Calculated properties

A S_O-W_Hf pair in monoclinic hafnia (charge -1, spin 3/2, on the O site with 3 Hf at a mean 2.08 Å, about C1 symmetry, nucleus: Hf with 6 O at 2.09 to 2.21 Å and 1 S at 2.40 Å, 4.39 Å from the atom with the most spin) was studied in PBEsol on HSE06 geometries (remark: hardly checked against measurements for such a metal; the isotropic part lacks core polarization), where its isotropic ¹⁷⁷Hf hyperfine coupling a equals 8.90 MHz and its axial ¹⁷⁷Hf hyperfine coupling b (A∥ = a + 2b) equals 0.60 MHz.